Simulation summary

Calculations on AuInSnSe3 (space group Cmcm) with r2SCAN+rVV10 yield a C11 of 78.2 GPa, a C12 of 26.8 GPa, a C13 of 35.7 GPa, a C22 of 48.3 GPa, a C23 of 36.9 GPa and a C33 of 145 GPa.

Calculations on BiMg2O6As (space group No. 63) with r2SCAN with spin–orbit coupling yield a spin-splitting energy ΔE (VB) of 0.00 meV, a valence-band linear Rashba/Dresselhaus spin-splitting coefficient of 0.00 eV Å, a conduction-band spin splitting Δc of 0.00 meV and a spin-splitting strength α in the conduction band of 0.00 eV Å.